crystal	symmetry	system	functional	remark	magnetic moment per atom [Bohr magnetons per atom]	expt.
TiMn2Mg	P4/mmm	-	WC	doubtful	0.9	-
Ca3NiMnO6	R-3c	-2.4% biaxial strain in the (11-20) plane	PBEsol	not the ground state	0.5	-
V5MnCo4	P4/mmm	-	r2SCAN	doubtful	0.8	-
Sc2Ru3Co	R-3m	-	HSE06	-	0.1	-
V2Ir5Mn	Amm2	-	r2SCAN	doubtful	0.3	-
Mn2AlGaGe2	Imma	spins alternating (110) planes	PBEsol	-	0.0	-
1T-VSe2	P-3m1	at 0.5 GPa	rVV10	-	0.3	-
KRbNaHoF6	F-43m	-	HSE06	-	0.4	-
FeSn2	Fddd	-	HSEsol	-	0.8	-
MnRuGe	P63/mmc	-	HISS	-	1.2	-
CaMnAsH	P4/nmm	at 5 GPa	LDA	-	0.4	-
MnCo2Ge	Fm-3m	+0.8% biaxial strain in the (001) plane	PBEsol	-	1.3	unstrained MnCo2Ge (Fm-3m): saturation moment per atom = 1.27 μB (low temperature compared to Tc, SQUID magnetometry)